Calculated properties

With GGA-PBEsol, we obtain for V$_\text{Ta}$[0] in a sheet of TaWSe$_4$ (36-atom cell) (remark: doubtful) a density of states within about 0.4 eV of the Fermi energy of 0.501 states/eV per atom.